Simulation summary

crystal	space group	theory	result
monoclinic KTlMn2Cl6	C2/c	r2SCAN+U+rVV10 shifted to the HSE06 gap	RI at 589 nm (32° from the c axis) 1.76; refractive index for 589 nm light polarised parallel to the b-axis 1.77; principal refractive index at 589 nm (46° from a) 1.79
Sr4GaNbO8	P21/c	r2SCAN shifted to the HSE06 gap	refractive index at 589 nm nearly normal to the bc plane 1.92; refractive index for 589 nm light polarised parallel to the b-axis 1.95; RI at 589 nm (4° from the c axis) 1.95
monoclinic Ba2CeZrS6	P2_1/c	r2SCAN+rVV10 shifted to the HSE06 gap	principal refractive index at 589 nm (7° from a) 2.96; refractive index for 589 nm light polarised parallel to the b-axis 2.98; 589 nm index of refraction with vibration direction nearly normal to (001) 2.98
tetragonal Pa6CCl15	I4mm	r2SCAN+rVV10 shifted to the HSE06 gap	index of refraction at 589 nm for light polarized perpendicular to the c-axis 2.01; refractive index for 589 nm light polarised parallel to the c-axis 1.80
orthorhombic LiBaScTe3	Cmcm	r2SCAN+rVV10 shifted to the HSE06 gap	n (E ∥ a, λ = 589 nm) 3.40; refractive index for 589 nm light polarised parallel to the b-axis 3.15; refractive index for 589 nm light polarised parallel to the c-axis 3.44
triclinic Cr(NH3)3Br3	P-1	r2SCAN+U+rVV10 shifted to the HSE06 gap	principal refractive index at 589 nm (30° from a) 1.85; RI at 589 nm (31° from the c axis) 1.87; index of refraction at 13° to the b-axis for a wavelength of 589 nm 1.87
tetragonal RbNa2NbO4	I-42m	r2SCAN shifted to the HSE06 gap	index of refraction at 589 nm for light polarized perpendicular to the c-axis 1.73; refractive index for 589 nm light polarised parallel to the c-axis 1.74
trigonal Rb2PdPoO6	P-3m1	r2SCAN shifted to the HSE06 gap	index of refraction at 589 nm for light polarized perpendicular to the c-axis 1.97; refractive index for 589 nm light polarised parallel to the c-axis 2.50
Sr2SnSe3F2	Pnma	r2SCAN shifted to the HSE06 gap	n (E ∥ a, λ = 589 nm) 2.42; refractive index for 589 nm light polarised parallel to the b-axis 2.52; refractive index for 589 nm light polarised parallel to the c-axis 2.34
rhombohedral Na2Nb2MoS6	R32	r2SCAN shifted to the HSE06 gap	index of refraction at 589 nm for light polarized perpendicular to the c-axis 4.17; refractive index for 589 nm light polarised parallel to the c-axis 2.76
hexagonal CsErS2	P6_3/mmc	r2SCAN+rVV10 shifted to the HSE06 gap	index of refraction at 589 nm for light polarized perpendicular to the c-axis 2.29; refractive index for 589 nm light polarised parallel to the c-axis 2.23
monoclinic Cu2CoSiO5	C2/m	r2SCAN+U shifted to the HSE06 gap	RI at 589 nm (51° from the c axis) 1.92; index of refraction at 15° to the b-axis for a wavelength of 589 nm 1.97; principal refractive index at 589 nm (22° from a) 1.99
trigonal Tl3Sc(PO4)2	P-3m1	r2SCAN shifted to the HSE06 gap	index of refraction at 589 nm for light polarized perpendicular to the c-axis 2.08; refractive index for 589 nm light polarised parallel to the c-axis 2.00
NaLiTcBr6	P-31c	r2SCAN+rVV10 shifted to the HSE06 gap	index of refraction at 589 nm for light polarized perpendicular to the c-axis 2.30; refractive index for 589 nm light polarised parallel to the c-axis 2.31
orthorhombic RbCeNiS3	Cmcm	r2SCAN+rVV10 shifted to the HSE06 gap	n (E ∥ a, λ = 589 nm) 3.71; refractive index for 589 nm light polarised parallel to the b-axis 2.50; refractive index for 589 nm light polarised parallel to the c-axis 3.22
rhombohedral RbTl2BiBr6	R3	r2SCAN+rVV10 shifted to the HSE06 gap	index of refraction at 589 nm for light polarized perpendicular to the c-axis 2.12; refractive index for 589 nm light polarised parallel to the c-axis 2.09